Computed values

near-interface V_O–H defect in the a-Al2O3/β-Ga2O3(-201) stack, 1.4 Å into the amorphous Al2O3 from interface 1 | r²SCAN (remark: one site in one model; a lower structure may be missing; the passivant doesn't stay bonded at the defect; its depth differs with its charge; not checked against measurements) | binding energy (positive if bound) relative to a free H atom (Fermi level at the VBM of β-Ga2O3): 5.24 eV | binding energy (positive if bound) relative to a free H atom (Fermi level at mid-gap of β-Ga2O3): 3.73 eV
hafnium oxide (HfO2) [Pca21], Si–Si defect pair (Si_Hf–Si_Hf), charge -2, C1 symmetry, local vibrational mode: the 6th highest of 7 | r²SCAN (remark: may lie within the host's longitudinal optical band) | fraction of the mode's kinetic energy on one O atom 1.67 Å from the defect Si atom: 0.04
the reaction SiHCl3* → SiCl3* + H* on Ru/Si-terminated CsCl-type RuSi(110) precovered with 7.2 Cl per nm², 0.97 nm² cell | harmonic transition-state theory on rev-vdW-DF2 (remark: this method missed its lab check on clean surfaces' barriers; the layer rearranges into a higher form than its reference, and a lower one may exist; a lower path may have been missed; DFT didn't follow the whole path; may be too fast, as any rise to the separated fragments isn't counted) | decadic logarithm of the forward rate coefficient in s⁻¹ at 200 °C: 1.9 | decadic logarithm of the forward rate coefficient in s⁻¹ at 300 °C: 3.6 | decadic logarithm of the forward rate coefficient in s⁻¹ at 400 °C: 4.8 | log10 of the reactive sticking coefficient at 300 °C, neglecting site blocking by the layer: -9.4
amorphous In-Ga oxide (In:Ga = 1:1), O atom (bonded to 2 In and 1 Ga at 1.83 to 2.18 Å), defect-free, quenched sample 7 | LAK on r²SCAN geometries (remark: such values missed their lab check; a learned potential made the glass) | C_Q(¹⁷O): 2.80 MHz